Computed values

zinc-blende SiGe (F-43m), Al atom occupying a Si lattice site, substitution level 1/16 | r²SCAN (remark: doubtful: it includes the strain energy of another functional's geometry) | ΔE_sub 0.31 eV